First-principles data

An F atom (bonded to C; one of 3 alike) of intact adsorbed CF3COOH on adsorbate-free Cu(111) (1.14 nm⁻² coverage) was studied in PBEsol ΔSCF on r2SCAN+rVV10 geometries (remark: not checked against measurements; the hole is probably overscreened in this small cell; a charge-transfer final state, so the main line may lie higher), where its core-level F 1s binding-energy shift (relative to F bonded to C in gaseous CF3COOH, after adding the adsorbate-free surface's work function) equals -1.39 eV. Within HSE06 ΔSCF on r2SCAN geometries, substitutional arsenic on the silicon site neighboring substitutional fluorine on the oxygen site in α-quartz SiO2 (charge 0, atom: F with 1 Si at 1.58 Å, part of the defect) (remark: such values missed their lab check, which had only other elements) is found to have a core-level F 1s binding-energy shift (relative to F on O's site at charge +1) of -4.24 eV. An F atom (bonded to B; accepting an H bond from O; one of 3 alike) of intact adsorbed BF3 on non-crystalline Al2O3 carrying 7.2 OH per nm² of surface (0.90 nm⁻² coverage) was studied in HSE06 ΔSCF on r2SCAN+rVV10 geometries (remark: not checked against measurements; one small patch, and a learned potential made the glass; the surface is metastable, as it has a lower form; a bond of the surface opens), where its core-level F 1s binding-energy shift (relative to F bonded to B in gaseous BF3) equals -3.52 eV. Within HSE06 ΔSCF on r2SCAN geometries, substitutional fluorine on the oxygen site neighboring substitutional nitrogen on the oxygen site in rutile SnO2 [P4_2/mnm, tetragonal] (charge 0, atom: F with 3 Sn at 2.11 to 2.27 Å and 1 N at 2.68 Å, part of the defect) (remark: such values missed their lab check, which had only other elements) is found to have a core-level F 1s binding-energy shift (relative to F on O's site at charge +1) of -0.72 eV. An F atom (in F5Mo; bonded to Mo, and to Hf of the surface; one of 2 alike) of the adsorbed product of the step MoF6 → MoF5* + F* on bare monoclinic HfO2(-111) (coverage 0.76 per nm²) was studied in HSE06 ΔSCF on r2SCAN+rVV10 geometries (remark: not checked against measurements; the product may have lower forms), where its core-level F 1s binding-energy shift (relative to F bonded to Mo in gaseous MoF6) equals -3.02 eV. Within r2SCAN ΔSCF on r2SCAN+rVV10 geometries, an F atom (bonded to Al of the surface; accepting an H bond from N) of reacted XeF2 (split into Xe (with no bond to the surface), F (with no bond to the surface) and F (on Al)) on AlN(0001), with NH2 on three in four of the top Al atoms and NH3 on the rest (coverage 1.00 per nm²) (remark: not checked against measurements; the slab has an unscreened polarization field; other products may be lower) is found to have a core-level F 1s binding-energy shift (relative to F bonded to Xe in gaseous XeF2) of -2.54 eV, an initial-state part of the F 1s shift (relative to F bonded to Xe in gaseous XeF2) of -1.89 eV and a final-state (screening) part of the F 1s shift (relative to F bonded to Xe in gaseous XeF2) of -0.65 eV. Within RPBE ΔSCF on r2SCAN+rVV10 geometries, an F atom (bonded to 2 W of the surface) of reacted SF6 (split into FS (on W) and 5 × F (on W)) on adsorbate-free W(110) (0.88 nm⁻² coverage) (remark: not checked against measurements; other products may be lower) is found to have a core-level F 1s binding-energy shift (relative to F bonded to S in gaseous SF6, after adding the adsorbate-free surface's work function) of -5.46 eV. Within r2SCAN ΔSCF on r2SCAN+rVV10 geometries, an F atom (in F5Mo; bonded to Mo) of the adsorbed product of the step MoF6 → MoF5* + F* on bare (100) face of TiN (0.86 nm⁻² coverage) (remark: not checked against measurements; the program warned about the relaxation's electronic state; may be in another magnetic state; the product may have lower forms; may include a change of magnetic state) is found to have a core-level F 1s binding-energy shift (relative to F bonded to Mo in gaseous MoF6, after adding the adsorbate-free surface's work function) of -7.88 eV and a final-state (screening) part of the F 1s shift (relative to F bonded to Mo in gaseous MoF6, after adding the adsorbate-free surface's work function) of -3.49 eV. Interstitial H in CaF2 [Fm-3m] (charge -1, atom: F with 4 Ca at 2.25 to 2.34 Å, 2.5 Å from the defect) was studied in HSE06 ΔSCF on r2SCAN geometries (remark: such values missed their lab check, which had only other elements), where its core-level F 1s binding-energy shift (relative to the perfect crystal) equals -0.64 eV. An F atom (bonded to Zr of the surface; accepting an H bond from O; one of 2 alike) of reacted F2 (split into 2 × F (on Zr)) on hydroxylated m-ZrO2(-111) slab with 4.5 bridge-bonded OH per nm² of surface (0.75 nm⁻² coverage) was studied in r2SCAN ΔSCF on r2SCAN+rVV10 geometries (remark: not checked against measurements; other products may be lower), where its core-level F 1s binding-energy shift (relative to F bonded to F in gaseous F2) equals -8.26 eV, its initial-state part of the F 1s shift (relative to F bonded to F in gaseous F2) equals -5.15 eV and its final-state (screening) part of the F 1s shift (relative to F bonded to F in gaseous F2) equals -3.11 eV. Substitutional fluorine on the oxygen site neighboring the hydrogen interstitial in β-Ga2O3 [C2/m, monoclinic] (charge 0, on the O site with 3 Ga at 1.84 to 1.94 Å, atom: F with 3 Ga at 1.94 to 2.14 Å and 1 O at 2.51 Å, part of the defect) was studied in PBEsol ΔSCF on r2SCAN geometries (remark: such values missed their lab check, which had only other elements), where its core-level F 1s binding-energy shift (relative to F on O's site at charge +1) equals -0.79 eV. An F atom (bonded to Si, and to Mg of the surface; one of 4 alike) of intact adsorbed SiF4 on bare (100) face of MgO (0.71 nm⁻² coverage) was studied in PBEsol ΔSCF on r2SCAN+rVV10 geometries (remark: not checked against measurements), where its core-level F 1s binding-energy shift (relative to F bonded to Si in gaseous SiF4) equals -3.35 eV. An F atom (in C4F5; bonded to C; F-C 1.36 Å) of reacted hexafluorobutadiene (split into C4F5 (on Si) and F (on Si)) on Si(100)-(2×1), with one OH and one H on each dimer, and every OH on the same side of the row (coverage 0.85 per nm²) was studied in PBEsol ΔSCF on r2SCAN+rVV10 geometries (remark: not checked against measurements; other products may be lower), where its core-level F 1s binding-energy shift (relative to F bonded to C in gaseous C4F6, 1.35 Å from its heavy neighbour) equals -2.01 eV. An F atom (bonded to Ir of the surface; one of 2 alike) of reacted NF3 (split into FN (on Ir) and 2 × F (on Ir)) on adsorbate-free Ir(111) (0.98 nm⁻² coverage) was studied in RPBE ΔSCF on r2SCAN+rVV10 geometries (remark: not checked against measurements; other products may be lower), where its core-level F 1s binding-energy shift (relative to F bonded to N in gaseous NF3, after adding the adsorbate-free surface's work function) equals -7.38 eV. Within r2SCAN ΔSCF on r2SCAN+rVV10 geometries, an F atom (bonded to W, and to Ti of the surface; F-W 2.12 Å, F-surface Ti 2.05 Å; one of 2 alike) of intact adsorbed WF6 on clean C54 TiSi2(001) surface (0.64 nm⁻² coverage) (remark: not checked against measurements; the thin slab distorts; the surface is metastable, as it has a lower form; at best metastable, as a reacted form is lower) is found to have a core-level F 1s binding-energy shift (relative to F bonded to W in gaseous WF6, after adding the adsorbate-free surface's work function) of -5.64 eV, an initial-state part of the F 1s shift (relative to F bonded to W in gaseous WF6, after adding the adsorbate-free surface's work function) of -2.88 eV and a final-state (screening) part of the F 1s shift (relative to F bonded to W in gaseous WF6, after adding the adsorbate-free surface's work function) of -2.76 eV. Substitutional boron on the carbon site neighboring substitutional fluorine on the carbon site in 4H-SiC (4H polytype, charge 0, on the C site with 4 Si at 1.89 Å, atom: F with 2 Si at 1.78 to 1.79 Å, part of the defect) was studied in PBEsol ΔSCF on r2SCAN geometries (remark: such values missed their lab check, which had only other elements), where its core-level F 1s binding-energy shift (relative to F on C's site at charge +1) equals -0.34 eV. An F atom (bonded to Si; F-Si 1.66 Å) of intact adsorbed SiF4 on amorphous InGaZnO4 with 6.9 OH per nm² (coverage 0.86 per nm²) was studied in PBEsol ΔSCF on r2SCAN+rVV10 geometries (remark: not checked against measurements; one small patch, and a learned potential made the glass; the surface is metastable, as it has a lower form; a bond of the surface opens), where its core-level F 1s binding-energy shift (relative to F bonded to Si in gaseous SiF4) equals -3.18 eV. Within HSE06 ΔSCF on r2SCAN geometries, F on O's site next to interstitial H in HfSiO4 [I41/amd] (charge 0, atom: F with 1 Si at 2.10 Å, 2 Hf at 2.17 to 2.25 Å and 6 O at 2.35 to 2.72 Å, part of the defect) (remark: such values missed their lab check, which had only other elements) is found to have a core-level F 1s binding-energy shift (relative to F on O's site at charge +1) of -3.10 eV. Within RPBE ΔSCF on r2SCAN+rVV10 geometries, an F atom (bonded to Mo, and to Ta of the surface; one of 4 alike) of intact adsorbed MoF6 on TaN(100) (cubic, clean, distorted) (0.65 nm⁻² coverage) (remark: not checked against measurements; the thin slab distorts; the surface is metastable, as it has a lower form; the slab is probably too thin, so it may be 0.4 eV off; at best metastable, as a reacted form is lower) is found to have a core-level F 1s binding-energy shift (relative to F bonded to Mo in gaseous MoF6, after adding the adsorbate-free surface's work function) of -4.92 eV. Within RPBE ΔSCF on r2SCAN+rVV10 geometries, an F atom (bonded to C; one of 3 alike) of intact adsorbed CF3COOH on adsorbate-free Ru(0001) (0.99 nm⁻² coverage) (remark: not checked against measurements) is found to have a core-level F 1s binding-energy shift (relative to F bonded to C in gaseous CF3COOH, after adding the adsorbate-free surface's work function) of -2.47 eV. Within PBEsol ΔSCF on r2SCAN+rVV10 geometries, an F atom (in F5W; bonded to W; F-W 1.90 Å; one of 4 alike) of the adsorbed product of the step N-H* + WF6 → N-WF5* + HF on (0001) surface of β-Si3N4 with NH2 and NH coverages of 6.0 and 6.0 nm⁻² (0.67 nm⁻² coverage) (remark: not checked against measurements; the product may have lower forms) is found to have a core-level F 1s binding-energy shift (relative to F bonded to W in gaseous WF6) of -4.93 eV. Within RPBE ΔSCF on r2SCAN+rVV10 geometries, an F atom (bonded to W) of intact adsorbed WF6 on adsorbate-free Mo(110) (0.89 nm⁻² coverage) (remark: not checked against measurements; partly dissociated, with a bond stretched by over 18%; at best metastable, as a reacted form is lower) is found to have a core-level F 1s binding-energy shift (relative to F bonded to W in gaseous WF6, after adding the adsorbate-free surface's work function) of -5.17 eV. An F atom (bonded to 2 Al of the surface) of reacted WF6 (split into F5W (on Al and Ni) and F (on Al)) on bare (110) face of NiAl (1.08 nm⁻² coverage) was studied in PBEsol ΔSCF on r2SCAN+rVV10 geometries (remark: not checked against measurements; other products may be lower), where its core-level F 1s binding-energy shift (relative to F bonded to W in gaseous WF6, after adding the adsorbate-free surface's work function) equals -3.58 eV. An F atom (bonded to Si of the surface; one of 2 alike) of reacted XeF2 (split into Xe (on Ni) and 2 × F (on Si)) on clean NiSi(010) (Pnma setting, b the shortest axis) (0.89 nm⁻² coverage) was studied in PBEsol ΔSCF on r2SCAN+rVV10 geometries (remark: not checked against measurements; the thin slab distorts; the surface is metastable, as it has a lower form; other products may be lower), where its core-level F 1s binding-energy shift (relative to F bonded to Xe in gaseous XeF2, after adding the adsorbate-free surface's work function) equals -1.67 eV.